* rutile (TiO2), substitutional aluminum on the titanium site, charge +1, spin 1, about Cs symmetry: HSE06 hybrid DFT total aluminum spin population -0.01 electrons, total oxygen spin population 2.11 electrons, total titanium spin population -0.09 electrons
* bond scission of adsorbed NH2 that gives NH* and H* on cobalt (0001): RPBE//rev-vdW-DF2 (remark: not checked against measurements) ΔE_rxn (species adsorbed separately) -0.29 eV
* hcp Ru (P63/mmc), S on Ru's site: r2SCAN meta-GGA (remark: the same calculation in PBEsol missed its lab check) relaxation volume ΔV_rel 1.6 Å³, dE_f/dε for biaxial strain in the (001) plane, tension positive 6 meV/%, slope of defect formation energy vs. axial tensile strain, uniaxial stress in the [100] direction 2 meV/%
* In-Ga-Zn oxide (amorphous, 3:1:1 metal atomic ratio), hydroxyl's O at interstitial H (charge +1): r2SCAN with half a core hole (remark: such values missed their lab check; a learned potential made the glass; some sites include a lasting rearrangement of the glass) defect-induced shift of the O K-edge XANES centroid for the same atom (mean of 16 sites) 1.44 eV, O K-edge XANES centroid shift vs. the same atom without the defect (min of 16 sites) 1.14 eV, highest value over 16 sites of the oxygen K-edge X-ray absorption centroid shift, referenced to the same atom without the defect 1.77 eV, 1σ scatter of the O K-edge XAS center-of-gravity shift over 16 sites 0.19 eV
* amorphous SiO2 with 4.1×10¹⁴ OH/cm², full inhibitor layer of imidazole (bound by imidazole → imidazole*), 1.45 nm² cell, 4.8 molecules per nm²: transition-state theory on HSE06-D3(BJ)//r2SCAN+rVV10 (remark: r2SCAN+rVV10 missed its lab check on layers' densities and losses; one patch of a glass that a learned potential made; the slab has a lower form; this layer may not form) log10 of the first-order rate constant for molecular desorption in s⁻¹ at 150 °C 8.4, log10 of the first-order rate constant for molecular desorption in s⁻¹ at 250 °C 10.1, log10 of the first-order rate constant for molecular desorption in s⁻¹ at 350 °C 11.2, log10 of the first-order rate constant for molecular desorption in s⁻¹ at 450 °C 11.9
* 2H-WS2 (P6_3/mmc), interstitial aluminum atom: DD-RSH-CAM (remark: a lower state may be missing; this method missed its lab check on levels) ZPL (e⁻ capture at q = +2) 1.28 eV, structural relaxation energy after a defect of charge +2 captures an electron 0.04 eV, PL peak position for radiative electron capture by the +2 charge state 1.24 eV, 300 K emission peak width (FWHM) for capture of a CBM electron by the +2 charge state 0.11 eV
* two-atom system of uncharged Ne and Ca in free space, lowest electronic state found, relative to the separate atoms: scalar-relativistic MP2 (remark: not checked against measurements) interaction potential at an internuclear distance of 1.5 Å 7.086 eV, interaction potential at an internuclear distance of 1.6 Å 4.688 eV, interaction potential at an internuclear distance of 1.8 Å 2.122 eV, interaction potential at an internuclear distance of 2 Å 1.065 eV, interaction potential at an internuclear distance of 2.2 Å 0.620 eV, interaction potential at an internuclear distance of 2.4 Å 0.412 eV
* interstitial H in amorphous Ga-Zn oxide (Ga:Zn = 1:5), charge -1, with H bonded to Zn at 1.57 Å, Zn at 1.67 Å, and 2.54 Å from the nearest O: r2SCAN meta-GGA (remark: a learned potential made the glass; this method's wavenumbers just missed their lab check) harmonic ν_max of H 1892 cm-1, Bader net charge on hydrogen -0.41 e
* the aqueous cleavage of the Si-N bond of Si(NH2)2(OH)-NHSiH3 (a cluster model of silicon nitride) by HF2⁻, 3 further explicit waters, etchant at 1 mol/L, associative path: ωB97M-V/SMD//B3LYP-D4 (remark: this method missed its lab check) ΔE(IM3, adduct) relative to separated reactants -78.4 kJ mol⁻¹, electronic energy of TS4 (Si–N bond cleavage) relative to the separated reactants -75.1 kJ mol⁻¹, electronic energy ΔE of the product complex referenced to the free reactants -126.6 kJ mol⁻¹
* aqueous equilibrium [MoO(OH)3(H2O)] + Cl⁻ + H⁺ ⇌ [MoOCl(OH)2(H2O)2]: PBE0-D3(BJ)/SMD//B3LYP-D4 with no outer waters and a literature proton hydration energy (remark: not checked against measurements, and ωB97M-V/SMD's mean absolute error on binding constants is 8.1 log units) logarithmic equilibrium constant log K at 25 °C 9.2
* vacant O site in amorphous In–Ga–Zn oxide (In:Ga:Zn = 4:2:3), 168-atom sample no. 1: HISS + transition-state theory with r2SCAN prefactors (remark: a learned potential made the glass; not checked against measurements) log10 D (cm²/s) at 400 °C, E_F at the CBM, with trapping in charge state 0 -14.4
* Si(110) with adsorbed H covering the rest of the surface, band of the Ge-H stretch of GeH bonded to Ge and two Si (one mode per cell) at the reacting site after the step SiH2Cl2(g) → SiHCl2* + H* (at two bonded surface atoms (bare Ge and bare Ge)), 1.3 nm² cell: r2SCAN+rVV10 (remark: the product may have lower forms) harmonic frequency 2072 cm-1, anharmonic vibrational frequency in the Morse approximation 1992 cm-1, ω_harm (D in place of H) 1475 cm-1
* SiHCl2* ⟶ SiCl2* + H* dissociation on the mixed Ru/Si-terminated (110) facet of RuSi (CsCl type): harmonic transition-state theory on RPBE//rev-vdW-DF2 log10(k_f/s⁻¹) at 200 °C 8.9, log10(k_f/s⁻¹) at 300 °C 9.8, log10(k_f/s⁻¹) at 400 °C 10.4, log10 of the backward rate constant in site⁻¹ s⁻¹ at 300 °C and unit coverages 10.5
* gas-phase reaction SiCl(CH3)3 + HOSiH2OSiH2OH → Si(CH3)3(OSiH2OSiH2OH) + HCl, second reactant: a molecular model of a pair of neighbouring silanols; surface modeled: silica: ωB97X-D3(BJ) r_Si–O (new bond in product 1) 1.66 Å, Mayer bond order between the newly bonded Si and O atoms in the first product 1.02, r_H–O (new bond in product 1) 0.96 Å, Mayer bond order between the newly bonded H and O atoms in the first product 0.93, Hirshfeld atomic charge of the silicon at the reaction centre in the first product 0.45 e, interatomic distance R(H-Cl) of the newly created bond in the second product 1.28 Å
* SiBr3N(CH3)2* → SiBr2N(CH3)2* + Br* on the Si-terminated TaSi2(10-12) surface: optB88-vdW//rev-vdW-DF2 (remark: the same calculation in rev-vdW-DF2 missed its lab check) energy barrier for the surface reaction from the adsorbed initial state 0.45 eV, E_TS relative to the gas-phase reactant -0.47 eV
* a-HfSiO4, reaction Si-O + H2 → Si-H + H-O of one molecule with one Si-O bond, at one 1.61 Å bond picked as typical, with the attacked Si bonded to 4 O, and the leaving O to 2 Si at an angle of 136° to the bond, in the product: r2SCAN+rVV10 (remark: a learned potential made the glass; other bonds change too; the attacked bond doesn't fully break) net charge on the attacked Si by Bader partitioning 3.10 e, q_Bader(leaving O) -1.50 e, Bader charge of the molecule-derived attacking H -0.66 e, Bader charge on the transferred H atom 0.67 e
* amorphous InGaZnO4, O atom (bonded to 2 In and 1 Ga; 2.72 Å from the defect) at interstitial H (charge -1; as a hydroxyl; nearest metals Ga at 2.5 Å, Ga at 2.5 Å, Ga at 2.8 Å, Ga at 2.9 Å and In at 3.0 Å): HSE06 on r2SCAN geometries (remark: such values missed their lab check; a learned potential made the glass; metals trap two of the electrons, and in HSE06 such forms are almost never as stable as charge +1; includes a lasting rearrangement of the glass) C_Q (e²qQ/h) of ¹⁷O 6.00 MHz
* wurtzite GaN with Mg on 12.5% of the cation sites and compensating vacancies on 4.17% of the N sites, stress-free, one quasi-random Ga42Mg6N46 cell, lowest unconstrained path found for polarization reversal in 48 formula units: HSE06 on r2SCAN+rVV10 geometries (remark: not checked against measurements) barrier height for polarization switching 85.9 meV per formula unit
* diamond-cubic Ge (Fd-3m), substitutional silver impurity, net spin 0 μB at charge +1 and 1 μB at charge 0: HSE06 hybrid DFT (remark: the spin is unsure; such energies were too low in their lab check) E_em for electron capture at q = +1 (vertical, if radiative) 0.68 eV, vertical photoionisation energy for electron release from charge state 0 0.76 eV, vertical optical ionization energy, hole to the valence band, initial charge state +1 0.11 eV
* gaseous InMe2(Me-amd)⁺, doublet, cation of: (N,N'-dimethylacetamidinato)dimethylindium: ωB97X-D3(BJ) In–C interatomic distance (central atom to ligand) 2.108 Å, In–N interatomic distance (central atom to ligand) 2.383 Å, θ(C–In–C) 150 °, C–In–N angle 103 °, θ(N–In–N) 55 °
* hexagonal GaN, substitutional arsenic on the nitrogen site neighboring a missing gallium atom, charge -2, spin 1/2, about Cs symmetry, nucleus: Ga with 4 N at 1.87 to 1.98 Å, 3.09 Å from the atom with the most spin, mean of 3 alike: HSE06 hybrid DFT ⁶⁹Ga quadrupolar coupling constant C_Q -24.7 MHz, asymmetry parameter of the electric-field-gradient (EFG) tensor 0.11, atomic spin population (Voronoi partitioning) -0.002 electrons, integrated s spin density inside the atomic PAW sphere -0.001 electrons, l = 1 component of the spin population in the atom's PAW sphere -0.001 electrons, atomic d spin population ρ_d (PAW sphere) 0.001 electrons
* Σ87 (11 -7 2)[11-2] symmetric tilt grain boundary in bcc Ta: r2SCAN + Landauer transport (remark: this method missed its lab check; may depend on the cell's size) resistance-area product 0.760 fΩ m², mean probability of electron backscattering at the interface 56.8 %, area-normalized Landauer conductance 0.7471 ×10¹⁵ S/m²
* two-atom system of uncharged Co and Ir in free space, lowest electronic state found, spin-unrestricted: scalar-relativistic MP2 (remark: less sure, as one determinant describes the pair poorly; unlike r2SCAN's) excess of α over β electrons at an interatomic distance of 1.5 Å 0.00, excess of α over β electrons at an interatomic distance of 1.6 Å 0.00, excess of α over β electrons at an interatomic distance of 1.8 Å 0.00
* aqueous [RuF2(OH)2(H2O)2]⁻, octahedral, doublet: B3LYP-D4/C-PCM with no outer waters maximum harmonic frequency ω_max 3789 cm-1